Simulation summary

compound & symmetry & method & HSE06+SOC band gap [eV] & E$_{inv}$ (HSE06, negative for inverted bands) [eV] & HSE06 topological band gap [eV] \\
\hline
Bi2IBr & C2/m & HSE06 with spin-orbit coupling & 0.04 & -0.23 & 0.04 \\